formula & case & functional & remark & lower bound on log10 of the ratio of uptake rates, Mo(110) to ZrO2, at 150 °C & lower bound on log10 of the ratio of uptake rates, Mo(110) to ZrO2, at 250 °C & lower bound on log10 of the ratio of uptake rates, Mo(110) to ZrO2, at 350 °C & upper limit of the common logarithm of the uptake rate on Mo(110) divided by that on ZrO2, 150 °C & upper limit of the common logarithm of the uptake rate on Mo(110) divided by that on ZrO2, 250 °C & upper limit of the common logarithm of the uptake rate on Mo(110) divided by that on ZrO2, 350 °C \\
\hline
bare Mo(110) versus hydroxylated monoclinic ZrO2(-111), with 4.5 bridging OH per nm² & initial uptake of Mo(CO)6 with no inhibitor, precursor at 10 Pa & transition-state theory on optB88-vdW//r2SCAN+rVV10 (no better than guessing on published processes) & r2SCAN+rVV10 missed its lab check on sticking probabilities; first steps on ideal surfaces, not a film's selectivity; the limits are for a further step that takes 1 s or no time; this approach missed its lab check on selectivity; uptake on Mo(110) may be too high & 7.2 & 6.7 & 6.3 & 9.0 & 8.1 & 7.5 \\